Relaxed structures from a DFT study of an As dangling bond (backed by two Ga and one In) near the interface of Al2O3 on In0.5Ga0.5As(110)

They can include metastable forms and reference structures, such as a clean host or a free molecule. Learned potentials proposed many of the starting structures, and made any amorphous part.

A reaction's end (Al60As54Ga30H4In24O90), relaxed in r2SCAN:
262
Lattice="11.849 0 0 0 12.4576 0 0.4713 -0.3127 30.4117" pbc="T T T"
As 1.67 4.151 0.12
As 1.625 8.207 0.164
As 7.374 8.311 0.197
As 1.671 12.439 0.292
As 7.837 4.12 0.44
As 7.576 12.298 0.382
Ga 3.126 6.199 0.486
Ga 8.878 6.47 0.666
Ga 8.981 1.772 0.754
Ga 2.779 2.128 0.831
Ga 8.845 10.189 0.763
Ga 2.731 10.266 0.778
In 5.652 12.395 2.044
In 0.233 4.143 2.324
In 0.268 8.239 2.411
In 6.166 4.181 2.481
As 10.449 6.209 2.55
In 6.097 8.211 2.465
In 0.214 12.365 2.484
As 10.521 2.024 2.627
As 4.476 2.145 2.609
As 4.467 6.168 2.589
As 4.402 10.229 2.589
As 10.462 10.282 2.61
H 7.222 12.415 3.487
As 1.727 4.119 4.547
As 7.706 4.11 4.623
Ga 9.079 6.189 4.635
As 1.767 8.23 4.59
As 7.681 8.247 4.589
As 1.755 12.406 4.624
Ga 3.088 2.045 4.688
Ga 9.158 2.108 4.692
Ga 3.153 6.161 4.652
Ga 9.152 10.239 4.684
Ga 3.087 10.327 4.689
As 7.896 -0.051 4.856
In 0.176 -0.046 6.711
As 4.473 2.057 6.742
In 0.195 4.124 6.678
In 6.113 4.11 6.718
As 4.493 6.166 6.724
As 10.416 6.174 6.721
In 0.192 8.225 6.684
In 6.107 8.23 6.691
As 4.497 10.305 6.705
In 6.027 -0.039 6.752
As 10.456 2.048 6.775
As 10.459 10.308 6.752
As 1.763 -0.05 8.791
As 7.68 -0.044 8.795
Ga 3.11 2.039 8.83
Ga 9.052 2.033 8.825
As 1.75 4.112 8.789
As 7.687 4.1 8.816
Ga 3.128 6.176 8.787
Ga 9.062 6.173 8.809
As 1.762 8.248 8.774
As 7.695 8.245 8.778
Ga 3.122 10.326 8.767
Ga 9.046 10.33 8.782
As 4.498 6.164 10.828
As 4.519 10.325 10.788
As 10.39 10.336 10.842
In 6.077 -0.03 10.891
In 12.006 -0.046 10.871
As 4.471 2.028 10.907
As 10.395 2.027 10.906
In 6.089 4.09 10.905
In 12.011 4.09 10.889
As 10.413 6.17 10.893
In 6.09 8.234 10.855
In 12.004 8.26 10.858
Ga 8.941 10.356 12.849
As 1.785 -0.086 12.929
Ga 3.134 6.171 12.875
As 1.783 8.258 12.906
Ga 3.184 10.323 12.851
As 7.616 -0.01 13.002
Ga 3.138 2.006 13.018
Ga 9.01 2.032 12.984
As 1.786 4.091 12.956
As 7.638 4.111 13.023
Ga 9.028 6.173 12.966
As 7.646 8.231 12.955
In 11.872 -0.113 14.867
In 11.967 8.331 14.943
As 10.282 10.292 14.859
As 4.597 10.393 14.858
As 10.471 2.044 14.993
In 12.058 4.099 15.046
As 4.399 6.164 14.983
As 10.454 6.175 15.008
In 6.02 8.215 15.035
In 6.026 4.088 15.135
As 4.469 2.004 15.157
In 6.245 -0.002 15.293
Ga 2.628 6.465 16.687
Ga 3.056 10.337 16.732
As 1.627 -0.081 16.917
Ga 8.914 10.266 16.913
Ga 2.809 2.042 17.021
As 7.934 3.831 16.995
Ga 9.024 6.025 17.015
As 1.414 8.511 17.143
As 7.574 8.063 17.167
Ga 9.613 1.754 17.326
As 1.511 4.272 17.326
As 7.808 -0.021 17.429
H 4.031 10.478 17.968
H 7.163 3.992 18.291
O 3.589 6.634 18.33
O 10.317 9.985 18.276
O 10.827 2.824 18.46
O 3.392 1.445 18.901
O 9.97 5.544 18.864
O 10.458 0.491 19.018
O 4.968 4.055 19.141
Al 11.34 4.442 19.11
Al 10.961 11.342 19.197
Al 2.091 0.137 19.287
Al 3.777 5.273 19.404
Al 3.847 7.836 19.589
Al 7.021 8.432 19.616
O 5.144 9.018 19.581
Al 9.721 9.093 19.71
O 8.028 9.863 19.674
O 0.771 11.18 19.717
O 8.743 7.652 19.878
Al 11.156 1.821 19.971
Al 4.009 2.673 20
O 6.248 11.557 20.066
O 2.761 4.075 20.24
O 3.177 11.266 20.241
O 1.091 1.356 20.272
Al 8.984 6.018 20.257
O 2.276 8.351 20.349
Al 4.835 10.606 20.333
O 5.92 2.286 20.416
Al 6.23 4.002 20.399
O 0.687 5.685 20.411
O 7.331 5.376 20.538
O 4.5 6.486 20.535
Al 1.858 10.096 20.521
O 11.269 8.534 20.645
O 10.922 3.598 20.75
O 10.048 10.74 20.75
Al 6.297 0.663 20.767
Al 8.075 11.186 20.759
Al 0.763 7.382 20.898
O 8.029 0.513 21.11
O 6.674 7.934 21.39
Al 1.641 4.6 21.503
Al 5.919 6.306 21.614
O 10.644 1.177 21.689
O 3.527 2.129 21.679
Al 1.835 1.772 21.806
O 5.43 4.484 21.923
O 9.803 5.919 21.879
Al 11.151 9.939 21.961
O 5.23 0.399 22.087
O 1.156 9.951 22.137
O 4.956 10.179 22.108
Al 8.987 1.393 22.244
Al 10.187 4.186 22.254
O 7.732 10.468 22.387
O 1.115 3.188 22.533
Al 6.428 9.24 22.547
O 8.72 3.13 22.611
O 2.601 5.431 22.721
O 0.543 7.066 22.709
O 1.382 0.483 22.958
Al 4.797 1.957 23.005
Al 10.602 7.133 23.012
Al 11.435 0.406 23.069
O 5.178 6.579 23.182
O 10.387 8.862 23.156
Al 4.301 5.015 23.345
O 11.004 11.222 23.29
Al 4.737 11.598 23.256
O 8.91 0.42 23.724
O 11.105 4.379 23.735
Al 1.934 9.642 23.696
O 2.87 8.165 23.818
O 6.432 1.96 23.899
Al 1.938 6.607 23.924
Al 7.937 11.361 23.943
O 4.243 3.402 24.049
Al 7.577 3.297 24.119
O 3.164 10.88 24.115
O 4.052 0.721 24.151
O 6.105 8.73 24.183
O 6.245 11.69 24.204
Al 0.433 2.977 24.319
O 11.146 1.542 24.378
Al 4.502 7.638 24.408
Al 2.315 0.544 24.481
O 10.102 6.712 24.639
Al 10.689 10.006 24.582
O 6.902 4.751 24.659
O 3.568 6.014 24.915
O 0.669 9.644 24.893
O 8.831 10.236 24.944
O 2.028 2.216 24.968
Al 6.028 0.677 25.286
Al 9.46 1.254 25.267
Al 11.207 5.328 25.28
O 8.795 2.911 25.357
O 0.88 6.391 25.401
Al 3.658 2.774 25.581
O 12.063 3.833 25.873
Al 6.527 8.505 25.901
O 2.006 -0.229 26.025
O 7.723 0.469 25.999
Al 3.269 10.989 25.952
O 7.498 7.008 26.078
O 4.796 8.158 26.131
Al 9.249 7.03 26.177
O 4.997 1.8 26.326
Al 6.828 5.305 26.295
O 10.75 10.282 26.348
O 4.874 11.398 26.28
Al 3.751 5.594 26.646
O 2.96 3.972 26.745
O 10.172 5.642 26.778
O 2.481 9.674 26.815
Al 0.621 9.92 26.76
Al 8.958 10.088 26.773
O 10.085 1.446 26.898
O 7.105 9.816 26.926
O 5.344 5.418 27.078
Al 8.967 3.045 27.166
Al 1.151 6.812 27.154
Al 1.289 3.659 27.274
O 9.418 8.367 27.309
O 2.872 6.945 27.441
O 7.715 4.314 27.497
Al 3.709 8.549 27.52
O 12.113 8.266 27.602
Al 5.704 10.719 27.677
Al 1.714 0.316 27.792
Al 7.88 0.315 27.805
O 0.905 1.97 27.839
O 0.479 11.435 27.949
O 9.093 11.467 27.917
O 0.713 5.267 27.964
Al 4.92 1.23 28.07
O 6.191 -0.111 28.226
O 3.344 0.589 28.214
Al 11.049 1.852 28.294
O 8.005 1.992 28.269
O 10.375 3.508 28.352
Al 10.827 5.207 28.37
O 4.698 9.568 28.498
Al 10.628 8.264 28.655
Al 10.709 11.471 28.779
Al 6.932 3.317 28.869
O 5.399 2.573 29.039
O 10.488 6.605 29.372
O 10.696 0.671 29.529
O 10.555 9.826 29.515
H 4.678 5.899 29.762

A reaction's end (Al60As54Ga30H4In24O90), relaxed in r2SCAN:
262
Lattice="11.849 0 0 0 12.4576 0 0.4713 -0.3127 30.4117" pbc="T T T"
As 1.724 4.132 0.135
As 7.243 8.139 0.163
As 1.69 8.263 0.174
As 1.711 0.009 0.293
Ga 8.444 10.199 0.348
As 7.43 12.377 0.399
As 7.836 4.081 0.454
Ga 3.144 6.205 0.495
Ga 9.036 1.713 0.717
Ga 8.888 6.413 0.658
Ga 2.814 10.325 0.809
Ga 2.875 2.12 0.863
H 9.714 10.411 1.769
In 0.247 4.131 2.316
In 0.347 8.183 2.411
In 0.332 0.004 2.532
In 6.148 4.164 2.505
As 10.457 6.213 2.544
In 6.041 8.23 2.51
As 10.512 2.02 2.629
As 4.55 2.077 2.646
As 4.46 6.161 2.606
As 4.472 10.323 2.617
In 6.052 12.393 2.61
As 10.698 10.312 2.958
As 1.722 4.116 4.557
As 7.713 4.12 4.623
Ga 9.082 6.197 4.646
As 1.786 8.237 4.618
As 7.689 8.262 4.583
As 1.822 -0.026 4.681
As 7.694 -0.033 4.659
Ga 9.074 2.042 4.672
Ga 3.147 2.083 4.704
Ga 3.149 6.154 4.672
Ga 3.135 10.325 4.694
Ga 9.029 10.341 4.796
In 0.17 -0.025 6.72
In 6.089 -0.025 6.744
As 10.414 2.038 6.746
In 0.168 4.109 6.672
In 6.125 4.119 6.725
As 4.499 6.171 6.734
As 10.416 6.183 6.727
In 6.104 8.244 6.691
In 0.168 8.25 6.686
As 4.517 10.332 6.727
As 4.502 2.06 6.771
As 10.434 10.34 6.796
As 1.761 -0.036 8.799
As 7.679 -0.032 8.829
Ga 9.052 2.037 8.826
Ga 3.112 2.053 8.834
As 1.736 4.117 8.781
As 7.694 4.111 8.824
Ga 3.113 6.186 8.781
Ga 9.059 6.187 8.816
As 1.752 8.266 8.771
As 7.695 8.258 8.782
Ga 3.123 10.34 8.77
Ga 9.041 10.348 8.828
As 4.486 6.175 10.825
As 4.512 10.335 10.797
In 6.066 -0.017 10.906
In 12.006 -0.033 10.877
As 4.464 2.044 10.916
As 10.395 2.039 10.908
In 6.084 4.104 10.904
In 12.009 4.101 10.889
As 10.414 6.182 10.898
In 6.082 8.243 10.852
In 12.006 8.271 10.864
As 10.394 10.346 10.873
As 1.783 -0.075 12.936
Ga 3.13 6.181 12.876
As 1.781 8.269 12.914
Ga 3.181 10.333 12.859
Ga 8.933 10.367 12.865
As 7.609 0.002 13.015
Ga 3.134 2.018 13.023
Ga 9.004 2.044 12.981
As 1.782 4.102 12.958
As 7.633 4.124 13.024
Ga 9.024 6.185 12.967
As 7.639 8.241 12.956
In 11.865 -0.105 14.867
In 11.962 8.341 14.947
As 10.275 10.3 14.871
As 4.595 10.401 14.867
As 10.467 2.054 14.988
In 12.054 4.109 15.045
As 4.393 6.173 14.984
As 10.449 6.185 15.009
In 6.016 8.223 15.035
In 6.021 4.098 15.135
As 4.467 2.013 15.159
In 6.242 0.007 15.303
Ga 2.624 6.474 16.687
Ga 3.051 10.341 16.737
As 1.622 -0.076 16.915
Ga 8.908 10.273 16.92
Ga 2.806 2.045 17.015
As 7.929 3.841 16.994
Ga 9.02 6.034 17.012
As 1.409 8.516 17.15
As 7.567 8.069 17.171
Ga 9.602 1.766 17.313
As 1.509 4.277 17.326
As 7.805 -0.011 17.439
H 4.021 10.483 17.979
H 7.169 3.996 18.297
O 3.589 6.643 18.33
O 10.314 9.984 18.28
O 10.818 2.825 18.453
O 3.395 1.445 18.894
O 9.97 5.547 18.863
O 10.462 0.489 19.015
O 4.967 4.061 19.134
Al 11.341 4.442 19.095
Al 10.961 11.342 19.196
Al 2.093 0.139 19.281
Al 3.774 5.279 19.399
Al 3.845 7.841 19.59
Al 7.017 8.435 19.619
O 5.142 9.023 19.591
Al 9.717 9.094 19.712
O 8.026 9.864 19.678
O 0.77 11.18 19.716
O 8.739 7.654 19.882
Al 11.162 1.821 19.957
Al 4.008 2.678 19.988
O 6.246 11.557 20.069
O 2.762 4.077 20.236
O 3.176 11.273 20.25
O 1.095 1.359 20.264
Al 8.984 6.02 20.254
Al 4.832 10.611 20.343
O 5.92 2.292 20.41
Al 6.228 4.008 20.392
O 0.693 5.695 20.412
O 2.277 8.357 20.354
O 7.33 5.381 20.541
O 4.499 6.489 20.534
Al 1.857 10.101 20.522
O 10.944 3.6 20.74
O 11.262 8.532 20.652
Al 6.299 0.668 20.758
O 10.046 10.742 20.753
Al 8.072 11.189 20.758
Al 0.765 7.388 20.898
O 8.031 0.517 21.101
O 6.672 7.939 21.397
Al 1.64 4.601 21.497
Al 5.918 6.309 21.614
O 10.651 1.18 21.678
O 3.53 2.128 21.666
Al 1.839 1.771 21.798
O 5.427 4.486 21.919
O 9.81 5.919 21.873
Al 11.145 9.939 21.962
O 5.242 0.407 22.088
O 1.149 9.951 22.135
O 4.954 10.19 22.121
Al 8.995 1.399 22.227
Al 10.206 4.189 22.241
O 7.727 10.475 22.39
O 1.127 3.187 22.531
O 8.735 3.138 22.597
Al 6.424 9.244 22.553
O 2.598 5.436 22.716
O 0.545 7.075 22.713
O 1.384 0.48 22.946
Al 4.797 1.968 22.987
Al 10.603 7.137 23.006
Al 11.44 0.406 23.056
O 5.176 6.58 23.184
O 10.382 8.864 23.163
Al 4.295 5.017 23.339
O 11.005 11.224 23.293
Al 4.74 11.612 23.265
O 8.916 0.429 23.709
O 11.118 4.376 23.726
Al 1.925 9.644 23.692
O 2.869 8.173 23.825
O 6.445 1.987 23.875
Al 1.937 6.609 23.922
Al 7.94 11.373 23.939
O 4.242 3.404 24.041
O 4.055 0.733 24.143
Al 7.601 3.318 24.099
O 3.136 10.905 24.108
O 6.1 8.734 24.189
O 6.251 11.716 24.214
Al 0.447 2.971 24.312
O 11.153 1.542 24.366
Al 4.499 7.636 24.412
Al 2.319 0.517 24.472
O 10.101 6.7 24.628
Al 10.688 10.012 24.586
O 6.917 4.759 24.652
O 3.562 6.011 24.912
O 0.664 9.641 24.896
O 8.834 10.251 24.944
O 2.029 2.195 24.964
Al 6.073 0.737 25.246
Al 9.478 1.265 25.247
O 8.811 2.922 25.345
Al 11.212 5.32 25.271
O 0.879 6.389 25.401
Al 3.658 2.756 25.566
O 12.072 3.826 25.868
Al 6.52 8.496 25.906
O 1.986 -0.245 26.025
O 7.744 0.493 25.973
Al 3.243 10.966 25.954
O 7.493 7 26.075
O 4.794 8.135 26.14
Al 9.243 7.012 26.159
O 5.015 1.795 26.308
Al 6.828 5.297 26.292
O 4.852 11.308 26.27
O 10.748 10.278 26.36
Al 3.751 5.582 26.641
O 2.964 3.957 26.733
O 10.175 5.633 26.768
O 2.469 9.648 26.823
Al 0.62 9.904 26.763
Al 8.951 10.079 26.764
O 10.093 1.437 26.884
O 7.11 9.799 26.933
O 5.343 5.397 27.073
Al 8.969 3.043 27.156
Al 1.156 6.798 27.154
Al 1.297 3.647 27.269
O 9.414 8.351 27.288
O 2.873 6.927 27.447
O 7.719 4.309 27.494
Al 3.71 8.534 27.532
O 12.111 8.25 27.606
Al 5.693 10.698 27.671
Al 1.717 0.304 27.794
Al 7.874 0.319 27.77
O 0.91 1.959 27.838
O 9.073 11.464 27.913
O 0.716 5.252 27.964
O 0.482 11.413 27.963
Al 4.926 1.221 28.052
O 6.193 -0.121 28.179
O 3.354 0.571 28.18
Al 11.053 1.848 28.279
O 8.009 1.987 28.256
O 10.376 3.498 28.344
Al 10.829 5.194 28.36
O 4.708 9.542 28.514
Al 10.618 8.235 28.628
Al 10.701 11.466 28.748
Al 6.938 3.309 28.87
O 5.405 2.561 29.026
O 10.48 6.591 29.364
O 10.694 0.659 29.509
O 10.469 9.808 29.477
H 4.7 5.913 29.773

A reaction's end (Al60As54Ga30H4In24O90), relaxed in r2SCAN:
262
Lattice="11.849 0 0 0 12.4576 0 0.4713 -0.3127 30.4117" pbc="T T T"
As 1.71 4.111 0.147
Ga 8.584 1.723 0.215
As 1.682 8.239 0.187
As 7.383 8.286 0.213
As 1.687 12.435 0.293
As 7.779 4.149 0.449
As 7.393 12.127 0.378
Ga 3.136 6.194 0.501
Ga 8.924 6.495 0.689
Ga 8.869 10.176 0.758
Ga 2.821 10.295 0.811
Ga 2.828 2.083 0.882
H 9.707 1.951 1.77
In 0.307 4.182 2.362
In 0.281 8.255 2.411
In 6.109 4.138 2.538
In 6.071 8.226 2.485
In 0.269 12.307 2.506
As 4.526 2.047 2.639
As 4.466 6.166 2.601
As 10.47 6.204 2.57
As 4.478 10.31 2.626
As 10.449 10.282 2.625
In 6.06 12.39 2.598
As 10.692 2.031 2.953
As 1.753 4.11 4.595
As 7.7 4.105 4.638
As 1.762 8.231 4.6
As 7.677 8.247 4.589
Ga 3.126 2.036 4.7
Ga 3.153 6.167 4.671
Ga 9.07 6.189 4.655
Ga 3.128 10.3 4.694
Ga 9.06 10.312 4.673
As 1.786 12.385 4.654
As 7.691 12.398 4.659
Ga 9.032 2.023 4.811
In 0.163 -0.062 6.714
In 6.085 -0.052 6.741
In 0.163 4.102 6.69
In 6.095 4.102 6.73
As 4.49 6.169 6.74
As 10.409 6.17 6.732
In 0.16 8.243 6.674
In 6.106 8.232 6.698
As 4.508 10.31 6.731
As 10.412 10.321 6.729
As 4.487 2.027 6.766
As 10.423 2.019 6.826
As 1.751 -0.058 8.796
As 7.672 -0.051 8.829
Ga 3.101 2.03 8.832
As 1.734 4.1 8.794
As 7.677 4.093 8.827
Ga 3.102 6.175 8.785
Ga 9.048 6.168 8.819
As 7.692 8.243 8.787
As 1.737 8.25 8.767
Ga 3.115 10.32 8.772
Ga 9.039 10.332 8.787
Ga 9.038 2.021 8.874
As 4.478 6.163 10.828
As 4.502 10.317 10.801
As 10.381 10.331 10.849
In 11.996 -0.053 10.875
In 6.058 -0.037 10.904
As 4.456 2.024 10.913
As 10.388 2.022 10.94
In 6.07 4.089 10.908
In 12.001 4.085 10.897
As 10.403 6.165 10.901
In 6.077 8.229 10.854
In 11.993 8.256 10.858
As 1.776 -0.09 12.934
Ga 3.122 6.17 12.877
As 1.769 8.254 12.911
Ga 3.172 10.317 12.862
Ga 8.925 10.354 12.85
As 7.598 -0.014 13.016
Ga 3.126 2.004 13.019
Ga 8.991 2.029 13.001
As 1.777 4.089 12.963
As 7.619 4.109 13.03
Ga 9.011 6.168 12.966
As 7.632 8.227 12.958
In 11.859 -0.117 14.863
In 11.945 8.325 14.937
As 10.266 10.291 14.86
As 4.579 10.387 14.877
As 10.463 2.042 14.999
In 12.047 4.1 15.049
As 4.385 6.166 14.987
As 10.435 6.17 15.008
In 6.009 8.215 15.038
In 6.011 4.092 15.143
As 4.462 2.003 15.155
In 6.23 -0.008 15.305
Ga 2.614 6.474 16.687
Ga 3.024 10.318 16.738
As 1.616 -0.083 16.914
Ga 8.905 10.27 16.915
Ga 2.803 2.039 17.006
As 7.924 3.833 16.999
Ga 9.011 6.029 17.015
As 1.376 8.499 17.146
As 7.562 8.067 17.175
Ga 9.599 1.754 17.318
As 1.508 4.274 17.328
As 7.798 -0.019 17.438
H 3.98 10.432 17.992
H 7.174 3.984 18.31
O 3.583 6.658 18.328
O 10.314 9.987 18.278
O 10.807 2.829 18.453
O 3.398 1.449 18.884
O 9.968 5.549 18.866
O 10.468 0.493 19.005
O 4.964 4.075 19.126
Al 11.34 4.445 19.085
Al 10.965 11.345 19.19
Al 2.097 0.144 19.275
Al 3.771 5.292 19.395
Al 3.846 7.855 19.587
Al 7.017 8.442 19.623
O 5.144 9.036 19.606
Al 9.718 9.101 19.712
O 8.027 9.87 19.68
O 0.774 11.186 19.714
Al 11.17 1.825 19.948
O 8.74 7.661 19.886
Al 4.009 2.687 19.973
O 6.247 11.564 20.073
O 2.764 4.086 20.233
O 1.101 1.365 20.256
Al 8.985 6.028 20.257
O 3.18 11.285 20.259
O 5.923 2.303 20.399
Al 6.226 4.021 20.381
O 0.701 5.713 20.415
O 2.279 8.372 20.355
Al 4.835 10.621 20.362
O 7.33 5.392 20.543
O 4.501 6.501 20.529
Al 1.86 10.114 20.527
Al 6.305 0.681 20.748
O 10.969 3.609 20.736
O 11.26 8.542 20.656
O 10.046 10.751 20.751
Al 8.071 11.198 20.755
Al 0.767 7.403 20.902
O 8.037 0.528 21.091
O 6.675 7.947 21.403
Al 1.641 4.611 21.492
O 3.538 2.13 21.65
Al 5.918 6.319 21.612
O 10.658 1.183 21.667
Al 1.847 1.776 21.79
O 5.424 4.495 21.912
O 9.817 5.928 21.874
Al 11.141 9.946 21.964
O 5.267 0.421 22.094
O 1.146 9.961 22.136
O 4.961 10.207 22.142
Al 9.003 1.408 22.216
Al 10.229 4.201 22.233
O 7.724 10.486 22.392
O 1.139 3.192 22.527
O 8.756 3.151 22.582
Al 6.426 9.248 22.563
O 2.595 5.448 22.715
O 0.547 7.093 22.719
O 1.391 0.483 22.936
Al 11.451 0.41 23.043
Al 4.802 1.988 22.969
Al 10.605 7.146 23.014
O 5.173 6.592 23.18
O 10.378 8.873 23.169
Al 4.291 5.03 23.331
O 11 11.235 23.293
Al 4.755 11.635 23.282
O 8.913 0.447 23.703
O 11.135 4.389 23.722
Al 1.925 9.657 23.691
O 2.871 8.186 23.835
O 6.461 2.029 23.853
Al 1.937 6.621 23.925
Al 7.947 11.382 23.931
O 4.243 3.415 24.031
O 4.061 0.753 24.129
Al 7.629 3.35 24.076
O 3.127 10.929 24.106
O 6.104 8.74 24.201
O 6.266 11.754 24.24
O 11.161 1.554 24.347
Al 0.459 2.978 24.303
Al 4.501 7.641 24.419
Al 2.33 0.507 24.463
O 6.935 4.785 24.628
O 10.106 6.704 24.638
Al 10.689 10.023 24.591
O 3.565 6.017 24.91
O 0.667 9.659 24.898
O 2.032 2.19 24.955
O 8.835 10.276 24.952
Al 6.12 0.81 25.216
Al 9.497 1.295 25.225
O 8.834 2.953 25.33
Al 11.217 5.323 25.275
O 0.884 6.391 25.405
Al 3.657 2.757 25.549
O 12.076 3.825 25.864
Al 6.52 8.493 25.919
O 1.994 -0.239 26.024
O 7.759 0.575 25.979
Al 3.228 10.952 25.958
O 7.501 6.998 26.087
Al 9.253 7.015 26.175
O 4.798 8.118 26.152
O 5.018 1.795 26.288
Al 6.836 5.295 26.275
O 4.84 11.223 26.279
O 10.746 10.261 26.364
Al 3.762 5.585 26.638
O 2.973 3.957 26.723
O 10.178 5.628 26.778
O 2.457 9.639 26.838
Al 0.612 9.899 26.774
Al 8.953 10.069 26.776
O 10.111 1.472 26.862
O 7.117 9.792 26.944
O 5.354 5.374 27.062
Al 8.994 3.035 27.152
Al 1.163 6.802 27.16
Al 1.309 3.654 27.26
O 9.417 8.349 27.306
O 7.71 4.263 27.463
O 2.881 6.922 27.452
Al 3.711 8.533 27.545
O 12.108 8.245 27.608
Al 5.695 10.677 27.689
Al 1.723 0.303 27.786
Al 7.87 0.312 27.752
O 0.93 1.966 27.835
O 9.079 11.478 27.892
Al 4.924 1.211 28.029
O 0.727 5.25 27.962
O 0.464 11.446 27.95
O 6.192 -0.119 28.147
O 3.358 0.563 28.18
Al 11.078 1.861 28.256
O 8.076 1.963 28.344
O 10.385 3.503 28.352
Al 10.843 5.2 28.37
O 4.713 9.522 28.542
Al 10.622 8.251 28.653
Al 10.689 11.462 28.755
Al 6.928 3.325 28.85
O 5.418 2.552 28.987
O 10.504 6.594 29.376
O 10.62 0.693 29.479
O 10.548 9.823 29.49
H 4.683 5.874 29.768
